{"compound": "HgLiI3", "space_group": "C2/m", "method": "DFT-PBEsol", "mean electron effective mass [m_e]": 0.26}
{"compound": "Zn4BeSe5", "space_group": "I-4m2", "method": "DFT-r2SCAN", "mean electron effective mass [m_e]": 0.15}
{"compound": "ordered ZrSe0.75S1.25", "space_group": "Cm", "method": "r2SCAN+D3(BJ)", "mean electron effective mass [m_e]": 0.61}
{"compound": "HgTlInSnI4", "space_group": "Cm", "method": "BLYP", "remark": "doubtful: it relaxed to a cell whose proportions differ from the given one's by over 8%", "mean electron effective mass [m_e]": 0.48}
{"compound": "Ra2SO", "space_group": "Imm2", "method": "DFT-r2SCAN", "mean electron effective mass [m_e]": 0.28}
{"compound": "Pb2SrO2Br2", "space_group": "C2/m", "method": "DFT-r2SCAN", "mean electron effective mass [m_e]": 0.51}
{"compound": "AgCsS", "space_group": "P6_3/mmc", "method": "DFT (LDA)", "mean electron effective mass [m_e]": 0.09}
{"compound": "ordered SrSe0.25Te0.75", "space_group": "Cmmm", "method": "WC", "remark": "doubtful", "mean electron effective mass [m_e]": 0.34}